compound  space group  method  result
K₂Fe₂O(C₂O₄)₂Cl₂·4H₂O  Fdd2, orthorhombic  r2SCAN+U+rVV10 shifted to the HSE06 gap  refractive index at 589 nm for light polarized along a 1.72; real part of the refractive index for E ∥ b at 589 nm 1.73; n (E ∥ c, λ = 589 nm) 1.66
GeAs₄Se₇  P-3m1, trigonal  r2SCAN+rVV10 shifted to the HSE06 gap  refractive index for 589 nm light polarised normal to the c axis 5.50; n (E ∥ c, λ = 589 nm) 7.80
CuTl₂I₃  Pnnm, orthorhombic  r2SCAN shifted to the HSE06 gap + SOC  refractive index at 589 nm for light polarized along a 2.80; real part of the refractive index for E ∥ b at 589 nm 2.72; n (E ∥ c, λ = 589 nm) 2.71
C₆H₁₈AsCl₂NSi₂  P-1, triclinic  r2SCAN+rVV10 shifted to the HSE06 gap  index of refraction at 38° to the a-axis for a wavelength of 589 nm 1.64; refractive index at 589 nm in a direction 50° from the b axis 1.71; refractive index at 589 nm in a direction 46° from the b axis 1.72
Fe₄B₆O₁₂S  Cm, monoclinic  r2SCAN+U shifted to the HSE06 gap  n(589 nm) at 53° from c 1.85; refractive index at 589 nm in a direction 28° from the b axis 1.86; index of refraction at 34° to the a-axis for a wavelength of 589 nm 1.87
Bi₂Se₂S  Pnma, orthorhombic  r2SCAN shifted to the HSE06 gap + SOC  refractive index at 589 nm for light polarized along a 4.96; real part of the refractive index for E ∥ b at 589 nm 5.23; n (E ∥ c, λ = 589 nm) 5.07
MoWTe₃Se  P3m1, trigonal  r2SCAN+rVV10 shifted to the HSE06 gap  refractive index for 589 nm light polarised normal to the c axis 4.88; n (E ∥ c, λ = 589 nm) 3.86
RuBaPoO₆  P312, trigonal  r2SCAN shifted to the HSE06 gap  refractive index for 589 nm light polarised normal to the c axis 1.64; n (E ∥ c, λ = 589 nm) 2.36
YLa₂K₃O₆  C2/m, monoclinic  r2SCAN shifted to the HSE06 gap  refractive index at 589 nm normal to the ab plane 1.79; refractive index at 589 nm for light polarized along a 1.88; real part of the refractive index for E ∥ b at 589 nm 1.89
C₄H₂N₃S₂  P-1, triclinic  r2SCAN+rVV10 shifted to the HSE06 gap  refractive index at 589 nm in a direction 10° from the b axis 1.12; refractive index at 589 nm nearly normal to the bc plane 0.04; n(589 nm) at 17° from c 2.48
AcBiNa₂F₈  Pmmm, orthorhombic  r2SCAN shifted to the HSE06 gap + SOC  refractive index at 589 nm for light polarized along a 1.61; real part of the refractive index for E ∥ b at 589 nm 1.59; n (E ∥ c, λ = 589 nm) 1.61
CdC10N2H8I2  Cmmm  r2SCAN+rVV10 shifted to the HSE06 gap  refractive index at 589 nm for light polarized along a 2.10; real part of the refractive index for E ∥ b at 589 nm 2.07; n (E ∥ c, λ = 589 nm) 1.78
GaBr2F  Pnna  r2SCAN+rVV10 shifted to the HSE06 gap  refractive index at 589 nm for light polarized along a 1.80; real part of the refractive index for E ∥ b at 589 nm 1.71; n (E ∥ c, λ = 589 nm) 1.66
CuS₂O₅  C2/c, monoclinic  r2SCAN+rVV10 shifted to the HSE06 gap  refractive index n at 589 nm for polarisation normal to (100) 1.86; real part of the refractive index for E ∥ b at 589 nm 1.97; n (E ∥ c, λ = 589 nm) 2.19
CrNaGeS₃  P2₁/m, monoclinic  r2SCAN+rVV10 shifted to the HSE06 gap  index of refraction at 27° to the a-axis for a wavelength of 589 nm 2.75; n(589 nm) at 13° from c 3.49; real part of the refractive index for E ∥ b at 589 nm 3.53
CuSrSbTe₃  P2₁/m, monoclinic  r2SCAN+rVV10 shifted to the HSE06 gap  index of refraction at 26° to the a-axis for a wavelength of 589 nm 4.24; real part of the refractive index for E ∥ b at 589 nm 4.49; n(589 nm) at 38° from c 5.16
PbNa₃F₆  R3, rhombohedral  r2SCAN shifted to the HSE06 gap  refractive index for 589 nm light polarised normal to the c axis 1.41; n (E ∥ c, λ = 589 nm) 1.33
C₁₂H₁₇NO₄  C2/c, monoclinic  r2SCAN+rVV10 shifted to the HSE06 gap  n(589 nm) at 22° from c 1.59; real part of the refractive index for E ∥ b at 589 nm 1.65; index of refraction at 64° to the a-axis for a wavelength of 589 nm 1.78
V₂NpO₆  C2/m, monoclinic  r2SCAN+U shifted to the HSE06 gap  real part of the refractive index for E ∥ b at 589 nm 2.50; n(589 nm) at 31° from c 2.52; index of refraction at 32° to the a-axis for a wavelength of 589 nm 3.03
Mo₂VSe₂S₄  P3m1, trigonal  r2SCAN+rVV10 shifted to the HSE06 gap  refractive index for 589 nm light polarised normal to the c axis 4.67; n (E ∥ c, λ = 589 nm) 3.23
SrBO₃H  P2₁/c, monoclinic  r2SCAN shifted to the HSE06 gap  n(589 nm) at 30° from c 1.57; real part of the refractive index for E ∥ b at 589 nm 1.64; index of refraction at 53° to the a-axis for a wavelength of 589 nm 1.65
C₁₀H₁₂MoO₂S₄  P-1, triclinic  r2SCAN+rVV10 shifted to the HSE06 gap  n(589 nm) at 18° from c 1.93; index of refraction at 16° to the a-axis for a wavelength of 589 nm 2.27; refractive index at 589 nm nearly normal to the ac plane 2.72
Te₂I₂Br₂  P1, triclinic  r2SCAN+rVV10 shifted to the HSE06 gap  n(589 nm) at 30° from c 3.36; refractive index at 589 nm in a direction 29° from the b axis 3.75; index of refraction at 59° to the a-axis for a wavelength of 589 nm 5.59
ZnSrAsH  P3m1, trigonal  r2SCAN shifted to the HSE06 gap  refractive index for 589 nm light polarised normal to the c axis 3.41; n (E ∥ c, λ = 589 nm) 2.97
NaCeP4O12  P21/c  r2SCAN+U shifted to the HSE06 gap  real part of the refractive index for E ∥ b at 589 nm 1.55; refractive index at 589 nm for light polarized along a 1.56; refractive index at 589 nm normal to the ab plane 1.58
ZrCe₂Ca₃P₆  C2/m, monoclinic  r2SCAN shifted to the HSE06 gap  index of refraction at 28° to the a-axis for a wavelength of 589 nm 3.74; real part of the refractive index for E ∥ b at 589 nm 4.00; n(589 nm) at 47° from c 3.25
YCe₂Cs₃Se₆  C2/m, monoclinic  r2SCAN+rVV10 shifted to the HSE06 gap  refractive index at 589 nm normal to the ab plane 2.08; real part of the refractive index for E ∥ b at 589 nm 2.15; refractive index at 589 nm for light polarized along a 2.15
EuRbFr₂Cl₆  R-3m, rhombohedral  r2SCAN+rVV10 shifted to the HSE06 gap  refractive index for 589 nm light polarised normal to the c axis 1.63; n (E ∥ c, λ = 589 nm) 1.62
Ti₄Ca₄O₁₁  P1, triclinic  r2SCAN+U shifted to the HSE06 gap  n(589 nm) at 10° from c 2.10; index of refraction at 15° to the a-axis for a wavelength of 589 nm 2.37; refractive index at 589 nm in a direction 12° from the b axis 2.87
Al₄PbO₇  Pmn2₁, orthorhombic  r2SCAN shifted to the HSE06 gap + SOC  refractive index at 589 nm for light polarized along a 1.77; real part of the refractive index for E ∥ b at 589 nm 1.78; n (E ∥ c, λ = 589 nm) 1.76
MnCa₂O₃Cl  P4/nmm, tetragonal  r2SCAN+U+rVV10 shifted to the HSE06 gap  refractive index for 589 nm light polarised normal to the c axis 2.02; n (E ∥ c, λ = 589 nm) 1.92
BiSr₃NaO₆  R-3c, rhombohedral  r2SCAN shifted to the HSE06 gap  refractive index for 589 nm light polarised normal to the c axis 1.95; n (E ∥ c, λ = 589 nm) 1.93